β-Si3N4 (P63/m), interstitial Si, net spin 0 μB at charge 0 and 1 μB at charge -1 by HISS (remark: the spin is unsure; a lower electronic state was found; such values missed their lab check) → vertical emission energy for radiative capture of an electron by the defect in charge state 0 0.39 eV, vertical defect-to-conduction-band transition energy, initial charge -1 3.34 eV, vertical PL energy, valence band hole captured by the defect at q = -1 3.28 eV, optical ionization energy (vertical) for hole detrapping from charge 0 6.24 eV
monoclinic hafnium oxide, interstitial Rh atom, spin state with total moment 0 μB for defect charge +1 and 1 μB for defect charge 0 by DFT-r2SCAN (remark: one charge is never the lowest (negative U); the host also self-traps holes; such energies were too low in their lab check) → vertical PL energy, valence band hole captured by the defect at q = 0 2.03 eV
4H-silicon carbide, interstitial W atom, spin state with total moment 1 μB for defect charge +1 and 0 μB for defect charge 0 by DFT-HSE06 (remark: such energies were too low in their lab check) → vertical emission energy for radiative capture of an electron by the defect in charge state +1 0.77 eV, vertical defect-to-conduction-band transition energy, initial charge 0 1.61 eV, vertical PL energy, valence band hole captured by the defect at q = 0 1.53 eV, optical ionization energy (vertical) for hole detrapping from charge +1 2.37 eV
low quartz (silica), Cu dopant on a Si site, spin state with total moment 4 μB for defect charge +1 and 3 μB for defect charge 0 by DFT-HSE06 (remark: the same atoms are lower as another defect; such energies were too low in their lab check) → vertical emission energy for radiative capture of an electron by the defect in charge state +1 5.88 eV, optical ionization energy (vertical) for hole detrapping from charge +1 1.94 eV
GaN (gallium nitride), Li dopant on a Ga site, spin state with total moment 2 μB for defect charge 0 and 1 μB for defect charge -1 by HISS (remark: such values missed their lab check) → vertical emission energy for radiative capture of an electron by the defect in charge state 0 2.19 eV, vertical defect-to-conduction-band transition energy, initial charge -1 3.82 eV, vertical PL energy, valence band hole captured by the defect at q = -1 0.24 eV, optical ionization energy (vertical) for hole detrapping from charge 0 1.87 eV
HfZrO₄ (HZO) (Pc, #7), Cu dopant on a Hf site, spin state with total moment 3 μB for defect charge +2 and 4 μB for defect charge +1, metastable form of the defect at charge +1 by HISS (remark: the same atoms are lower as another defect; one charge is never the lowest (negative U); such values missed their lab check) → vertical emission energy for radiative capture of an electron by the defect in charge state +2 3.96 eV
InGaZnO₄ (IGZO) (P2/m, #10), oxygen–gallium divacancy (V_O–V_Ga), ordered cation arrangement, at the O site with 2 Ga and 2 Zn nearest neighbours, mean distance 1.99 Å, net magnetization 1 μB in charge state +2 and 2 μB in charge state +1, metastable structure in charge state +2 by DD-r²SCAN (remark: may be a broken-symmetry spin state; one charge is never the lowest (negative U); such values missed their lab check) → vertical emission energy for radiative capture of an electron by the defect in charge state +2 1.90 eV, optical ionization energy (vertical) for hole detrapping from charge +2 2.19 eV
Si (silicon), substitutional Nb impurity, spin state with total moment 0 μB for defect charge +1 and 1 μB for defect charge 0 by HISS (remark: such values missed their lab check) → vertical emission energy for radiative capture of an electron by the defect in charge state +1 0.59 eV, vertical defect-to-conduction-band transition energy, initial charge 0 1.28 eV, vertical PL energy, valence band hole captured by the defect at q = 0 0.14 eV, optical ionization energy (vertical) for hole detrapping from charge +1 0.83 eV
m-zirconia, O vacancy, O site with Zr coordination number 4 and average bond distance 2.21 Å, supercell moment 1 μB for charge +1, 0 μB for charge 0, metastable atomic arrangement for charge +1 by HISS (remark: such values missed their lab check) → vertical emission energy for radiative capture of an electron by the defect in charge state +1 0.86 eV, vertical defect-to-conduction-band transition energy, initial charge 0 2.77 eV
AlN (aluminum nitride), Ru dopant on an Al site, spin state with total moment 2 μB for defect charge -1 and 3 μB for defect charge -2 by DFT-HSE06 (remark: the spin is unsure; a lower electronic state was found; such energies were too low in their lab check) → vertical emission energy for radiative capture of an electron by the defect in charge state -1 0.24 eV, vertical defect-to-conduction-band transition energy, initial charge -2 2.36 eV, vertical PL energy, valence band hole captured by the defect at q = -2 3.23 eV, optical ionization energy (vertical) for hole detrapping from charge -1 5.36 eV
alpha-Al2O3 (R-3c), Ru on Al's site, net spin 3 μB at charge +2 and 2 μB at charge +1 by DD-r²SCAN (remark: such values missed their lab check) → vertical emission energy for radiative capture of an electron by the defect in charge state +2 6.80 eV, vertical defect-to-conduction-band transition energy, initial charge +1 8.96 eV, vertical PL energy, valence band hole captured by the defect at q = +1 1.19 eV, optical ionization energy (vertical) for hole detrapping from charge +2 3.35 eV
C (Fd-3m), Cu on C's site, net spin 2 μB at charge +1 and 3 μB at charge 0 by HISS (remark: the spin is unsure; such values missed their lab check) → vertical emission energy for radiative capture of an electron by the defect in charge state +1 4.85 eV, vertical defect-to-conduction-band transition energy, initial charge 0 5.23 eV, vertical PL energy, valence band hole captured by the defect at q = 0 0.79 eV, optical ionization energy (vertical) for hole detrapping from charge +1 1.17 eV